Computed values

With DFT-HSE06, we obtain for the complex formed by substitutional Pt and the F interstitial in diamond cubic silicon (ground-state configuration in each charge state) (remark: a charge isn't stable at this strain) a hydrostatic strain-induced shift in formation energy for charge state q = 0 at ΔV/V = -1.5% of 105 meV, a formation energy relative to the unstrained crystal at -2% biaxial strain in the (001) plane, most stable orientation, defect charge 0 of -40 meV and a ΔE_form (-1% strain, uniaxial stress ∥ [110], q = 0, most stable orientation) of -12 meV.
With transition-state theory on r2SCAN+rVV10, we obtain for Mn adatom at a close-packed Ag(100) step (remark: this method missed its lab check on barriers) a per-path rate constant for interlayer hopping down the step at 25 °C of 10 s⁻¹, a per-path rate constant for interlayer hopping down the step at 100 °C of 2200 s⁻¹, a per-path rate constant for interlayer hopping down the step at 250 °C of 970000 s⁻¹ and a per-path rate constant for interlayer hopping down the step at 400 °C of 2.9e+07 s⁻¹.
With DFT-r2SCAN, we obtain for near-interface N_Si in the Si4O5N2/Si(001) system (d_int = 3.9 Å (in Si, from interface #1)) (remark: one site in one model; shallow levels aren't counted) a q(EF = E_VBM), Si of 0.00 e and an equilibrium charge state at EF = EC in Si of -1 e.
With r2SCAN on r2SCAN+rVV10 geometries, we obtain for a Co atom (in C6H5CoO; bonded to 6 C, and to 2 Pd of the surface) of the adsorbed product of the step CoCp(CO)2 → Co(C5H5)(CO)* + CO* on bare Pd(111) (coverage 0.95 per nm²) (remark: may be in another magnetic state; the product may have lower forms) a ground-state Bader charge of Co of 0.58 e, a Co Bader charge (core-hole state, incl. hole charge) of 0.42 e and a Bader electrons gained by the adsorbate upon core-hole creation (overestimates the charge transfer) of 1.09.
With DD-r2SCAN, we obtain for the complex formed by C at the Si position and the H interstitial in alpha-quartz silica in P3221 (net magnetization 1 μB (q = 0), 0 μB (q = -1), metastable geometry for q = 0) (remark: one charge is never the lowest (negative U); such values missed their lab check) a vertical emission energy for radiative capture of an electron by the defect in charge state 0 of 0.87 eV, an E_abs for electron photoemission to the conduction band from q = -1 (vertical) of 6.68 eV, a vertical emission energy for radiative hole capture at charge state -1 of 3.90 eV and a vertical valence-band-to-defect transition energy, initial charge 0 of 9.71 eV.
With RPBE//rev-vdW-DF2, we obtain for the bond-breaking step Ir(CH2CHCH2)(CO)3* → Ir(CH2CHCH)(CO)3* + H* on oxygen-precovered iridium (211), 7.7 O nm⁻² (cell cross-section 1.82 nm^2) (remark: a lower path, on which other bonds change too, may exist; the path may rise further; only an estimate, as no saddle converged) an apparent activation energy relative to the gas-phase reactant of 1.60 eV.
With DFT-r2SCAN, we obtain for a Zn atom (bonded to 4 O; to 5 O without the defect; 2.65 Å from the defect) at interstitial H (charge -1; as a hydroxyl; nearest metals Zn at 2.5 Å, Zn at 2.6 Å, Zn at 2.6 Å, In at 2.7 Å and In at 2.7 Å) in amorphous In-Zn oxide (In:Zn = 1:2) (remark: such values missed their lab check; a learned potential made the glass; it may ionize in a larger cell; metals trap two of the electrons, and in HSE06 such forms are almost never as stable as charge +1; includes a lasting rearrangement of the glass) a ⁶⁷Zn quadrupole coupling constant (C_Q) of 19.7 MHz and a quadrupole asymmetry parameter η of 0.82.
With BEEF-vdW on rescaled rev-vdW-DF2 geometries, we obtain for subsurface interstitial H under the Mo(111) surface (the most weakly bound atom of an adsorbed layer of 15.5 H atoms/nm² (8 per cell), with the others left on the surface, most stable site up to 2.15 Å deep) (remark: the same calculation in rev-vdW-DF2 missed its lab check on pure metals) a relative energy vs. surface H of 0.75 eV.
Calculations on gaseous Zn(Me-amd) (name: (N,N'-dimethylacetamidinato)zinc) with binary-encounter-Bethe (BEB) theory on G0W0 levels//ωB97X-D3(BJ) (remark: not checked against measurements) yield a Maxwell-averaged electron ionisation rate coefficient ⟨σv⟩ at Te = 2 eV of 1.2e-15 m³/s, a Maxwell-averaged electron ionisation rate coefficient ⟨σv⟩ at Te = 3 eV of 6.3e-15 m³/s, a Maxwell-averaged electron ionisation rate coefficient ⟨σv⟩ at Te = 5 eV of 3.1e-14 m³/s and a Maxwell-averaged electron ionisation rate coefficient ⟨σv⟩ at Te = 10 eV of 1.4e-13 m³/s.
Calculations on an O atom (in O2Ru; bonded to Ru, and to 2 W of the surface) of reacted RuO4 (split into O2Ru (on W) and 2 × O (on W)) on (110) surface of tungsten with a 2×1 superstructure of oxygen in threefold hollows at half-monolayer coverage (0.88 nm⁻² coverage) with r2SCAN+rVV10 (remark: other products may be lower) yield a d_O-Ru of 1.96 Å, a shortest adsorbate–surface O–W distance of 2.04 Å, a distance from O to the farthest surface W atom bonded to it of 2.15 Å and a z coordinate relative to the highest non-hydrogen atom of the slab without adsorbate of 0.5 Å.
With G0W0@ωB97X-D3(BJ)//ωB97X-D3(BJ), we obtain for gaseous TiCpBr (name: bromo(cyclopentadienyl)titanium) (remark: not checked against measurements) a binding energy of occupied level 13, counted from the highest, with levels of like energy grouped of 22.5 eV, a binding energy of occupied level 14, counted from the highest, with levels of like energy grouped of 23.1 eV and a binding energy of occupied level 15, counted from the highest, with levels of like energy grouped of 27.5 eV.
With rev-vdW-DF2, we obtain for CH3CHI adsorbed on Ru(0001) already carrying 2.9 PF3 adsorbates per square nanometre (cell cross-section 1.02 nm^2) (remark: this method missed its lab check on clean surfaces; an adsorbed state may be short-lived) an E_form (ref. CH4(g), HI(g), H2(g)) of 1.81 eV and a ΔE_ads relative to the clean surface (positive = weaker adsorption) of -0.07 eV.
With transition-state theory with Eckart tunneling on r2SCAN-D4//ωB97X-D3(BJ), we obtain for the gas-phase abstraction Ru(cod)(CO)3 + H → Ru(cyclo[CH2CH2CHCHCH2CHCHCH])(CO)3 + H2 (cod: 1,5-cyclooctadiene) (remark: not checked against measurements) a log₁₀[k∞(100 °C)/(cm³ molec⁻¹ s⁻¹)] of -9.0, a log₁₀[k∞(200 °C)/(cm³ molec⁻¹ s⁻¹)] of -9.2, a log₁₀[k∞(300 °C)/(cm³ molec⁻¹ s⁻¹)] of -9.4 and a log₁₀[k∞(400 °C)/(cm³ molec⁻¹ s⁻¹)] of -9.5.
Calculations on an O atom (bonded to 1 In and 2 Ga; 2.91 Å from the defect) at an O vacancy holding one H (charge +1; as H on metal; the missing O was bonded to 1 In, 2 Ga and 1 Zn; nearest metals Ga at 1.8 Å, In at 2.3 Å, Ga at 2.8 Å, Zn at 2.9 Å and Zn at 3.2 Å) in amorphous indium gallium zinc oxide with an atomic ratio of In:Ga:Zn = 1:4:1 with LAK on r2SCAN geometries (remark: such values missed their lab check; a learned potential made the glass) yield a C_Q(¹⁷O) of 5.51 MHz.
Calculations on an O atom (bonded to 1 In, 1 Ga and 1 Zn; to 2 In and 1 Ga without the defect; 2.08 Å from the defect) at an O vacancy (charge +2; the missing O was bonded to 2 In, 1 Ga and 1 Zn; nearest metals Zn at 2.2 Å, In at 2.3 Å, In at 2.3 Å, Ga at 2.9 Å and Ga at 3.2 Å) in amorphous In-Ga-Zn oxide (In:Ga:Zn = 1:3:2) with LAK on r2SCAN geometries (remark: such values missed their lab check; a learned potential made the glass) yield a C_Q(¹⁷O) of 4.40 MHz.
Calculations on the etch step (*Ge)2(*SiH)Ge• + CCl4(g) → (*Ge)2(*SiH)GeCl + CCl3(g) (the dangling bond taking Cl from CCl4) on Si0.5Ge0.5(100)-2×1 with one H saturating the dangling bond of each dimer atom (supercell cross-section 1.22 nm²) with r2SCAN+rVV10 (remark: not checked against measurements; one random arrangement of the alloy) yield a pre-reaction adsorption energy (negative = favorable) of -0.32 eV, an E(separated products) − E(separated reactants) of -0.99 eV, a reaction energy ΔEr (free reactants to adsorbed products, desorption excluded) of -1.22 eV and an energy required to desorb the volatile reaction product of 0.23 eV.
Calculations on the gas-phase reaction CoCp2 + SiCl(OSiH3)3 → CoCpCl + Si(OSiH3)3(cyclo[CHCHCHCHCH]) (second reactant: a molecular model of a chloride; surface modeled: silica) with PBE0-D3(BJ)//ωB97X-D3(BJ) (remark: not checked against measurements; part of the path wasn't followed, so the barrier may be higher) yield an activation enthalpy at 298 K relative to the separated reactants on the doublet surface of 146.6 kJ/mol.
Calculations on N_C near the interface of SiO2 with the polar (0001) and (000-1) faces of 4H-SiC (3.9 Å into the 4H-SiC from interface 1, the Si face, (0001), of 4H-SiC against SiO2, at a site bonded to 4 Si, Fermi level at the VBM of 4H-SiC, against N2 molecules and graphite) with DFT-HSE06 (remark: one site in one model; a charge may be bound only by the small cell; not checked against measurements) yield an E_form(q = 0) of 0.82 eV.
With DFT-r2SCAN, we obtain for a Ga atom (bonded to 5 O at 1.81 to 2.07 Å) in amorphous indium gallium zinc oxide with an atomic ratio of In:Ga:Zn = 1:2:1 (quenched structure 7, no defects) (remark: such values missed their lab check; a learned potential made the glass) a ⁷¹Ga NMR quadrupolar coupling parameter C_Q of 18.8 MHz and a quadrupole asymmetry parameter η of 0.70.
With r2SCAN+rVV10, we obtain for Zn/Zr co-substituted wurtzite Al0.75Sc0.25N with cation-site fractions of 8.33% Zn and 8.33% Zr (zero external stress, single Al28Sc12Zr4Zn4N48 SQS cell, lowest-lying free (unconstrained) switching path found, 48-f.u. cell) (remark: not checked against measurements) a switching barrier Eb of 68.9 meV per formula unit.
Calculations on iodine loss from adsorbed SiH2I2 (SiH2I2* → SiH2I* + I*) on the Si-terminated C54-TiSi2(111) slab carrying 4.4 preadsorbed CH3CH(CH3)O/nm² (cell cross-section 1.36 nm^2) with rev-vdW-DF2 (remark: this method missed its lab check on clean surfaces' barriers; the surface itself rearranges; the layer rearranges into a higher form than its reference, and a lower one may exist; the layer has a lower arrangement that the search missed; counts from the reactant's rearranged layer; the top may be too high, as its layer is in a higher form than the reactant's; the search may have missed a lower arrangement of the layer; getting through the layer probably has a higher barrier; no saddle, and the path may rise further) yield a highest energy on the proposed pathway, referenced to products adsorbed on separate slabs of 1.08 eV.
Calculations on the complex formed by N at the O position and N at the O position in tetragonal germania (ground-state configuration in each charge state) with DD-r2SCAN (remark: not checked against measurements) yield a trace of the relaxation volume tensor for q = -1, EF at the VBM of 4.9 Å^3 and a relaxation volume of the defect with charge -1, electron chemical potential at the CBM of -3.4 Å^3.
With HSE06 on r2SCAN geometries, we obtain for an In atom (neighbours O at 2.07, 2.07, 2.22 and 2.33 Å; H at 1.89 Å; nearest metal Zn at 3.08 Å; 1.89 Å from the defect) at an O vacancy holding two H (charge 0; as two H on metals; the missing O was bonded to 2 In and 2 Zn; nearest metals Zn at 2.0 Å, In at 2.1 Å, Zn at 2.5 Å, In at 2.7 Å and In at 3.4 Å) in amorphous In-Zn oxide (In:Zn = 1:1) (remark: such values missed their lab check, which had only other elements; a learned potential made the glass; the structure isn't a minimum in HSE06) a ¹¹⁵In quadrupole coupling C_Q (eQV_zz/h) of -300 MHz and a quadrupole asymmetry parameter η of 0.68.
Calculations on an O atom (bonded to 1 In and 2 Ga; 1.86 Å from the defect) at interstitial H (charge +1; as a hydroxyl; nearest metals Ga at 2.4 Å, Ga at 2.6 Å, Ga at 2.7 Å, In at 2.8 Å and In at 2.9 Å) in amorphous ternary oxide containing indium and gallium in a mole ratio of 1 to 5 with HSE06 on r2SCAN geometries (remark: such values missed their lab check; a learned potential made the glass) yield a C_Q(¹⁷O) of -4.85 MHz.
Calculations on the complex formed by Sc at the Hf position and the Cu interstitial in monoclinic hafnia in P21/c (net magnetization 0 μB (q = 0), 1 μB (q = -1), metastable geometry for q = 0) with DFT-r2SCAN (remark: one charge is never the lowest (negative U)) yield a mass-weighted displacement ΔQ between charge states 0 and -1 of 2.88 amu^½ Å and a ΔR_max between charge states 0 and -1 of 0.18 Å.
Calculations on the fifth transition state in the aqueous cleavage of the Si-N bond of Si(NH2)(OH)2-N(SiH3)2 (a cluster model of silicon nitride) by HO2⁻ (keeping its O-O bond) (3 further explicit waters, etchant at 1 mol/L, associative path; at this point: Si-N breaks) with ωB97M-V/SMD//B3LYP-D4 yield a Wiberg bond index (WBI) for the Si-N bond to the departing group of 0.22, an IAO-derived charge of the silicon center of 1.79 e and an IAO partial charge of the leaving nitrogen atom of -1.13 e.
With RPBE//rev-vdW-DF2, we obtain for the reaction CF3CCHC(CF2)O* → CF2CCHC(CF2)O* + F* on Al/Cu-terminated θ-CuAl2(101) an activation energy (Ea) relative to the adsorbed reactant state of 0.29 eV.
With transition-state theory on PBEsol with r2SCAN+rVV10's prefactor, we obtain for Ru/Au(111) (single adatom, 3% biaxial tensile strain) (remark: not checked against measurements; the adatom is metastable, as it's lower once it enters or rearranges the surface; probably depends on the cell's size; the prefactor is assumed, and may be tenfold off) a per-path rate constant for adatom exchange with a surface atom at 25 °C of 5e+07 s⁻¹, a per-path rate constant for adatom exchange with a surface atom at 100 °C of 4.5e+08 s⁻¹, a per-path rate constant for adatom exchange with a surface atom at 250 °C of 5.4e+09 s⁻¹ and a per-path rate constant for adatom exchange with a surface atom at 400 °C of 2.2e+10 s⁻¹.
Calculations on an ordered monolayer of the thiol C12H23F3S (R-SH → RS* + H*, R = 12,12,12-trifluorododecyl, H* on a surface anion) on clean monoclinic ZrO2(-111) with rev-vdW-DF2 (remark: not checked against measurements; a small difference, which magnifies errors; at one density or more, protons moved, so the layer isn't quite the equation's product) yield a differential reaction energy per molecule from 2.25 to 4.51 molecules/nm² (negative = favorable) of -1.2 eV.
With ωB97M-V without VV10//ωB97X-D3(BJ), we obtain for gaseous Si(OMe)3(Me-amd) (name: (N,N'-dimethylacetamidinato)trimethoxysilane) a molecular dipole moment of 2.65 D.
Calculations on SiGe (F-43m) with Tl on 1.56% of the Si sites (3.7×10²⁰ cm⁻³) (ordered alloy, periodic array of neutral dopants, at the undoped r2SCAN lattice, no spin-orbit coupling) with DFT-r2SCAN (remark: the same calculation in HSE06 missed its lab check) yield a m*_opt (holes) of 0.330 m0 and a ħω_p of 1.24 eV.
With r2SCAN-D4/SMD//B3LYP-D4, we obtain for the aqueous cleavage of the Si-Si bond of Si(SiH3)F2-SiH3 (a cluster model of silicon) by OH⁻ (no further explicit waters, etchant at 1 mol/L, associative path) (remark: this method missed its lab check; the change with temperature is unreliable; with so few waters the barrier may be far off) a log10(k_Eyring/s⁻¹) per bond at 80 °C with 1 mol/L etchant of 7.7.